Simulation summary

Within r²SCAN, InIrLa2Zn (No. 11) is found to have a Vzz at the Ir nucleus of 27.7 ×10²¹ V/m², an EFG asymmetry (Ir) of 0.85, an absolute value of eQV_zz/h at the iridium nucleus of 547 MHz and a highest nuclear quadrupole resonance frequency of iridium of 304 MHz.
Al3AuY4 (No. 123) was studied in r²SCAN, where its Vzz at the Au nucleus equals -3.56 ×10²¹ V/m², its EFG asymmetry (Au) equals 0.00, its absolute value of eQV_zz/h at the gold nucleus equals 47.1 MHz and its highest nuclear quadrupole resonance frequency of gold equals 23.5 MHz.
Within r2SCAN+rVV10 shifted to the HSE06 gap, BrCoS (No. 59) is found to have a direct-transition absorption onset at α = 10 × 10⁴ cm⁻¹ of 1.64 eV and an absorption coefficient at 589 nm from direct transitions of 47 per μm.
Within r²SCAN, Cu3ZnMn4O12 (Im-3) is found to have a spin-wave stiffness coefficient of 163 meV Å² and an A_exch of 3.2 pJ/m.
Within r2SCAN shifted to the HSE06 gap, ordered LiMg0.5Hg0.5F4 (No. 65) is found to have an absorption coefficient at 589 nm from direct transitions of 30 per μm.
Within r²SCAN, 197Au Mössbauer spectroscopy of AgAuZn3 (No. 63) is found to have a gold quadrupole splitting Δ of -1.88 mm/s, a Vzz at the Au nucleus of -16.8 ×10²¹ V/m² and an EFG asymmetry (Au) of 0.57.
Bi2Se3 on PtSe2 was studied in HSE06 with a spin-orbit shift, where its computed band gap of the bottom layer equals 1.741 eV and its computed band gap of the top layer equals 0.792 eV.
CoHf2Mo (No. 225) was studied in r2SCAN + spin-orbit coupling, where its anisotropy constant K equals 3.54 MJ/m³ and its MAE equals 1.5 meV per magnetic atom.
Within r2SCAN + spin-orbit coupling, Mn3RhP2 (Pmc21) is found to have an anisotropy constant K of 1.00 MJ/m³, a MAE of 0.17 meV per magnetic atom, a μ₀H_a of 4.0 T, a dimensionless magnetic hardness (κ) of 1.78 and a theoretical maximum energy product of 79 kJ/m³.
Within r²SCAN, Ga3IrRu2Zr3 (No. 189) is found to have a Vzz at the Ir nucleus of 35.3 ×10²¹ V/m², an EFG asymmetry (Ir) of 0.00, an absolute value of eQV_zz/h at the iridium nucleus of 697 MHz and a highest nuclear quadrupole resonance frequency of iridium of 349 MHz.
Ba3Sn2 (No. 96) was studied in HSE06 + spin-orbit coupling, where its S (undoped, τ ∝ 1/DOS, 300 K) equals -699 μV/K.
Within r²SCAN, Al12CrNi (No. 38) is found to have a mean Bader charge on aluminum atoms of 0.57 e.
Within r2SCAN with HSE06 band edges, a Sn vacancy in BaO12Sn4Zn3 (No. 204) is found to have a number of unpaired electrons in the +4 charge state of 2, a number of unpaired electrons in the +2 charge state of 2, a number of unpaired electrons in the +1 charge state of 1, a number of unpaired electrons in the 0 charge state of 0.00 and a number of unpaired electrons in the -4 charge state of 0.00.
Within r²SCAN, Ca2LaPd (No. 63) is found to have a formation enthalpy of -0.40 eV/atom.
Within r2SCAN with HSE06 band edges, a Nb vacancy in monoclinic double perovskite InNbO6Sr2 (growth conditions most conducive to defect formation) is found to have a formation energy at the VBM for charge state +2 of 3.48 eV, a formation energy at the VBM for charge state 0 of 7.11 eV and a formation energy at the VBM for charge state -1 of 8.85 eV.
IrMoTi3 (No. 63) was studied in r²SCAN, where its Vzz at the Ir nucleus equals 2.71 ×10²¹ V/m² and its EFG asymmetry (Ir) equals 0.29.
GaScSe5Sr2 (No. 36) was studied in r2SCAN+rVV10, where its root-mean-square displacement of Sr along one axis at 0 K equals 0.045 Å, its root-mean-square displacement of Sc along one axis at 0 K equals 0.048 Å, its root-mean-square displacement of Ga along one axis at 0 K equals 0.044 Å and its root-mean-square displacement of Se along one axis at 0 K equals 0.043 Å.
Within r²SCAN, As4AuCa2Cu3 (No. 115) is found to have a Vzz at the Au nucleus of -2.81 ×10²¹ V/m² and an EFG asymmetry (Au) of 0.00.
197Au Mössbauer spectroscopy of AuGaZr4 (No. 124) was studied in r²SCAN, where its gold quadrupole splitting Δ equals 0.53 mm/s, its Vzz at the Au nucleus equals 4.97 ×10²¹ V/m² and its EFG asymmetry (Au) equals 0.00.
Within r2SCAN+U, Mn2NbO8Pa (No. 1) is found to have a conduction-band density-of-states effective mass of 3.6 m₀, a CB effective density of states at room temperature of 1.7e+20 cm⁻³, a separation between the lowest conduction band and the next one of the same spin of 0.37 eV, a hole effective mass mh* of 7.9 m₀, a m*_DOS,h of 11 m₀ and an effective density of states in the valence band at room temperature of 8.8e+20 cm⁻³.
IrLa2Mg4Pt (No. 38) was studied in r²SCAN, where its Vzz at the Ir nucleus equals -26.8 ×10²¹ V/m², its EFG asymmetry (Ir) equals 0.97, its absolute value of eQV_zz/h at the iridium nucleus equals 528 MHz, its highest nuclear quadrupole resonance frequency of iridium equals 303 MHz, its Vzz at the Pt nucleus equals 27.4 ×10²¹ V/m² and its EFG asymmetry (Pt) equals 0.72.
I41/a HfGeO4(112) on Fm-3m PbSe(110) was studied in r2SCAN+rVV10 with HSE06 band edges (remark: this method missed its lab check), where its conduction band offset Ec(film) − Ec(substrate) equals 3.09 eV.
Cu on Al's site in amorphous HfAl2O5 was studied in HSE06 (remark: this method failed its lab check; a learned potential made the glass; the carrier often lies away from the defect), where its std. dev. of the +1/0 charge transition level (above VBM, over sites) equals 0.16 eV and its std. dev. of the +1/-1 charge transition level (above VBM, over sites) equals 0.22 eV.
LaNb2O8Sr (No. 82) was studied in HSE06, where its computed bandgap energy equals 0.10 eV.